hexagonal Sc6RuBi2 in P-62m, no. 189 was studied in r²SCAN, where its N(E) within ~0.4 eV of EF equals 0.924 states/eV per atom.
Within r2SCAN+SOC, LaYAuZn in F-43m is found to have a N(E) within ~0.4 eV of EF of 0.784 states/eV per atom.
triclinic PdSiGe2P2 in P1, no. 1 was studied in GGA-PBEsol, where its N(E) within ~0.4 eV of EF equals 0.132 states/eV per atom and its formation energy referenced to the P1 phases of PdSi3P2 and PdGe3P2 equals 12.14 meV atom⁻¹.
Within v2-sregTM, In3NSb2 in I-4m2 is found to have a N(E) within ~0.4 eV of EF of 0.251 states/eV per atom.
W_{Hf} in tetragonal Hf4ZrN4 in I4/m, no. 87 (site fraction 1/16) was studied in HSE06, where its N(E) within ~0.4 eV of EF equals 0.318 states/eV per atom.
trigonal RuNiSi in P3m1, no. 156 was studied in HSE06, where its N(E) within ~0.4 eV of EF equals 0.399 states/eV per atom.
Within r2SCAN+SOC, a neutral Sc-on-Ag antisite in La2ScAg in P4mm (32-atom cell) is found to have a N(E) within ~0.4 eV of EF of 1.368 states/eV per atom.
Bi_{Se} (site 4 of 4) in trigonal Pt3TeSSe4 in P3m1, no. 156 (site fraction 1/16) was studied in r2SCAN+D3(BJ), where its N(E) within ~0.4 eV of EF equals 0.255 states/eV per atom.
Sb substituting for Te (site 2 of 2) in Pt2SSe2Te in Cm (25% Sb) was studied in r2SCAN+rVV10, where its N(E) within ~0.4 eV of EF equals 0.186 states/eV per atom.
Within r²SCAN, monoclinic ScRh4 in C2/m, no. 12 is found to have a N(E) within ~0.4 eV of EF of 0.983 states/eV per atom.
orthorhombic Sr2Zn4AlSn3 in C222, no. 21 was studied in r2SCAN+rVV10, where its N(E) within ~0.4 eV of EF equals 0.217 states/eV per atom.
Within WC, orthorhombic La5Si3O in Fmmm, no. 69 is found to have a N(E) within ~0.4 eV of EF of 0.855 states/eV per atom.
A neutral Ge vacancy (site 5 of 8) in Sn7SiGe8 in Cm (48-atom cell) was studied in r²SCAN (remark: doubtful: a label or description may not fit the structure that was computed), where its N(E) within ~0.4 eV of EF equals 0.172 states/eV per atom.
monoclinic Mo3VS6Se2 in Cm, no. 8 was studied in mBEEF, where its N(E) within ~0.4 eV of EF equals 0.321 states/eV per atom.
Sn_{Pd} (8-fold site) in rhombohedral CoPd3Se6 in R-3, no. 148 (site fraction 1/12) was studied in GGA-PBEsol, where its N(E) within ~0.4 eV of EF equals 0.558 states/eV per atom.
Within AM05, Ga_{Al} (site 1 of 2) in hexagonal YNi2Al3 in P6/mmm, no. 191 (site fraction 1/18) is found to have a N(E) within ~0.4 eV of EF of 0.468 states/eV per atom.